Calculated properties

formula & system & functional & result \\
\hline
[Si(C3H2O4)(C3H3O4)(OH)(H2O)2](aq) & octahedral, singlet, ligand bound by 3 carboxyl O, protonated at carboxyl O; ligand, in any protonation state: malonate & ωB97M-V/SMD//B3LYP-D4 with no outer waters & IAO-derived charge on the silicon atom 1.84 e; IAO charge on the C3H3O4 ligand -0.44 e; IAO charge on the C3H2O4 ligand -1.23 e; IAO charge per coordinated H2O (avg.) 0.18 e; hydroxo ligand charge q(OH) from IAO population analysis -0.53 e; partial charge on the most positive H atom from intrinsic atomic orbital analysis 0.452 e \\
[Si(C6H5O)(OH)3](aq) & tetrahedral, singlet, ligand bound by 1 phenolic O; ligand, in any protonation state: phenolate & ωB97M-V/SMD//B3LYP-D4 with no outer waters & IAO-derived charge on the silicon atom 1.96 e; intrinsic atomic orbital charge on the phenolate ligand -0.51 e; average intrinsic atomic orbital (IAO) charge per OH ligand -0.48 e; partial charge on the most positive H atom from intrinsic atomic orbital analysis 0.429 e \\